With DFT-PBEsol, we obtain for the (100) surface of GePdPtSi (Pmn21, orthorhombic) (7.2 Å thick film) an electron work function of 4.73 eV.